Formula, Symmetry, System, Functional, Remark, Formation energy [eV]
URuGa, P31m, "neutral vacant gallium site, 27-atom supercell, referenced to the pure elements", PBEsol, -, 1.46
Sc4Ru2GaSn, R-3m, "neutral vacant tin site, 32-atom supercell, referenced to the pure elements", PBEsol, -, 1.55
Rb2KAs, P63/mmc, "neutral F interstitial, 32-atom cell, from the pure elements", LDA, doubtful: it includes the strain energy of another functional's geometry, -4.74
Nb2Mo3S7Se3, -, "neutral antisite niobium on the selenium sublattice (site 2 of 3) in a sheet, 30-atom supercell, referenced to the pure elements", PBEsol, -, 3.12
AgSe2O5, P-1, "neutral O vacancy (site 5 of 5), 32-atom cell, from the pure elements", TM, doubtful: it includes the strain energy of another functional's geometry, 1.61
NbWMo2Si8, P4/mmm, "neutral vacant niobium site, 48-atom supercell, referenced to the pure elements", PBEsol, -, 4.55
ScAlNb2O8, Cm, "neutral vacant oxygen site (site 8 of 8), 36-atom supercell, referenced to the pure elements", PBEsol, -, 5.92
Y2O2BrI, P4mm, "neutral vacant bromine site, 48-atom supercell, referenced to the pure elements", vdW-DF2, doubtful: it includes the strain energy of another functional's geometry, 4.40